When W_{Nb} in trigonal NbHfCN in P3m1, trigonal (W doping level: 11.1%) is calculated with PW91, the density of states within about 0.4 eV of the Fermi level is 0.218 states/eV per atom.